Computed values

Crystal	System	Method	Remark	Result
oxygen vacancy near the interface of nitridation-treated SiO$_{2}$ on the polar surfaces of 4H-SiC	0.6 Å into the amorphous SiO2 from interface 2, the C face, (000-1), of 4H-SiC against nitrided SiO2, total charge 0, reaction: Si-C + H2 → Si-H + H-C	r2SCAN+rVV10	one path at one site in one model; may include a change elsewhere in the stack; the reactants have a lower arrangement; not checked against measurements	forward barrier 1.97 eV; reaction energy (final less initial state) -0.37 eV
O-vacancy defect near the interface between SiO$_{2}$ and Si(001)	5.9 Å into the amorphous SiO2 from interface 1, total charge 0, reaction: Si-Si + HCl → Si-Cl + H-Si	r2SCAN	one path at one site in one model; may include a change elsewhere in the stack; not checked against measurements	forward barrier 1.94 eV; reverse barrier 1.51 eV; reaction energy (final less initial state) 0.43 eV
Ge-centred dangling bond with Si₂Ge back-bonds near the SiO$_{2}$/Si$_{0.5}$Ge$_{0.5}$(001) interface with Si$_{0.5}$Ge$_{0.5}$ at its own relaxed lattice constant	0.5 Å into the Si0.5Ge0.5 from interface 2, total charge 0, reaction: Ge-H → bare Ge + H in a nearby bond	RPBE	one path at one site in one model; more than one step, with one saddle converged; the same calculation in HSE06 missed its lab check	forward barrier 1.93 eV
a regular Al-O bond near the interface of Al2SiO5 on GaN(0001)	1.1 Å into the amorphous Al2SiO5 from interface 2, the N face, (000-1), of GaN against Al2SiO5, total charge 0, reaction: Al-O + H2 → Al-H + H-O	RPBE	one path at one site in one model; the bonds that change differ from those named; not checked against measurements	forward barrier 1.14 eV